Computed values

When TiO (space group P-62m) is calculated with DFT-r2SCAN, the distance between the nearest titanium and oxygen atoms is 1.96 Å. When a Mg_Al center in AlZnSbTe (space group R3m) is calculated with DFT-HSE06, the (0/-1) charge transition level above the VBM is 0.05 eV and the (0/-1) charge transition level below the CBM is 2.00 eV. We ran DFT-HSE06 on a nearest-neighbor F_i–F_i pair in fluorite CaF2 (remark: shallow levels aren't counted) and found that its most positive stable net charge is 1 e and its lowest stable charge state is -2 e. When the Ni3Nd4O8(101) surface (space group I4/mmm) (half a layer of O termination above Nd, O, Nd, O and NiO) is calculated with r²SCAN+U (remark: 4f levels left out), the calculated Eg(surface) is 1.00 eV. We ran DFT-HSE06 on the HfCu4Te4(112) surface (space group I-42m) (Hf termination above Te, from the bulk band edges) and found that its CBM depth below vacuum is 2.18 eV. When the AgLaOS(001) surface (space group P4/nmm) (half a layer of Ag termination above S) is calculated with DFT-r2SCAN, the E_surf is 0.83 J/m². We ran r²SCAN with HSE06 band edges on a Ge_As center in Co5Ta4As5 (space group I-4) (8g site at (0.09, 0.21, 0.75), under growth conditions most favorable to the defect) and found that its E_f(q = +1, EF = E_VBM) is -0.08 eV, its E_f(q = 0, EF = E_VBM) is 0.65 eV and its E_f(q = -1, EF = E_VBM) is 1.51 eV. When a V_O center in La2Se3O9 (space group Pnma) (Wyckoff 8d, x = 0.07, y = 0.04, z = 0.85) is calculated with r²SCAN with HSE06 band edges (remark: further charges may be stable), the zero-phonon energy for electron capture at a centre of charge +1 is 2.86 eV, the reorganization energy for electron capture by the q = +1 defect is 1.05 eV, the ⟨ħω⟩ (e⁻ capture, initial q = +1) is 63 meV, the lower-bound Huang-Rhys factor for capture of an electron by the defect with charge +1 is 16.8, the classical energy barrier to non-radiative electron capture by the defect in charge state +1 is 0.78 eV and the peak photon energy emitted if electron capture by the +1 charge state is radiative is 1.81 eV. We ran r²SCAN+rVV10 with HSE06 band edges on a F_Se center in GaCuLa2Se5 (space group Cmc21) (Wyckoff 4a (0, 0.31, 0.34), at the chemical potential limit that most favors the defect) and found that its E_f(q = +1, EF = E_VBM) is 0.52 eV, its E_f(q = 0, EF = E_VBM) is 1.86 eV and its E_f(q = -1, EF = E_VBM) is 2.97 eV. We ran DFT-HSE06 on the Al2BaSe4(100) surface (space group P4/nbm) (2 Se termination above BaAl2, from the bulk band edges) and found that its valence band maximum below the vacuum level is 6.68 eV. When the PdK2Se2(001) surface (space group Immm) (K termination above PdSe2) is calculated with r²SCAN+rVV10, the filled surface-state level above Ev is 0.11 eV and the isotropic surface stress f (tensile positive) is 0.1 N/m. When N on S's site in Ag2Al2Te3S (space group C2) (in the growth that favours it most) is calculated with r²SCAN+rVV10 with HSE06 band edges, the formation energy (EF = Eg/2) is 1.94 eV.